InPS₃Se (P1), +3% uniaxial strain along [001], other dimensions held
functional: r2SCAN
average nearest-neighbor distance ⟨d_NN⟩: 2.156 Å
shortest S–X distance (X in the first shell): 2.049 Å
distance from S to its farthest first-shell neighbor: 2.055 Å

AuGaSe₂ (gold gallium selenide) (P1), on the lattice of AuGaTe2
functional: rVV10
average nearest-neighbor distance ⟨d_NN⟩: 2.450 Å
Se-site bond length averaged over the 4 nearest neighbours: 2.854 Å

rutile GeO₂, +1.5% shear strain between [001] and [100]
functional: r2SCAN
average nearest-neighbor distance ⟨d_NN⟩: 1.874 Å
shortest Ge–X distance (X in the first shell): 1.874 Å
distance from Ge to its farthest first-shell neighbor: 1.909 Å

CeBr₂I (Cmcm), on the lattice of AcBr2I
functional: PBEsol
average nearest-neighbor distance ⟨d_NN⟩: 3.157 Å
Ce-site bond length averaged over the 9 nearest neighbours: 3.228 Å